Compound  System  Theory  Remark  Reverse activation barrier from the separately adsorbed products [eV]
the reaction Si2H6* → SiH3SiH2* + H* on Mo(321) precovered with 7.2 Cl per nm²  1.11 nm² cell  RPBE//rev-vdW-DF2  the layer rearranges into a higher form than its reference, and a lower one may exist; an adsorbate has partly split; an adsorbed state may be short-lived  1.32